formula & symmetry & system & functional & remark & result \\
\hline
LaPO4 & P21/c & neutral H interstitial, 24-atom cell, from the pure elements & DFT-PBEsol & - & defect formation enthalpy ΔH_f 3.1 eV \\
Li2HgHF6 & C2/m & (100) surface, 11.2 Å film & DFT-PBEsol & doubtful: the gap is so narrow that the bands may be crossed or inverted & calculated minimum direct energy gap 0.047 eV \\
Ti6CrMn3Ir2 & #38 & - & DFT-r2SCAN & - & avg. distance from Ir to its 8 NNs 2.635 Å \\
Ag2Al & #15 & (0 0 1) surface, 11.5 Å slab & DFT-PBEsol & - & specific surface energy 1.0 J/m² \\